First-principles data

GFN1-xTB (tight binding) run on WMoSe4 (Cm), at 6 GPa (remark: without LO-TO splitting) finished: top optical phonon = 318 cm-1
DFT-r2SCAN run on Sr2CdH6 (Fm-3m, cubic), lattice fixed to that of Ba2CdH6 (remark: without LO-TO splitting) finished: top optical phonon = 1238 cm-1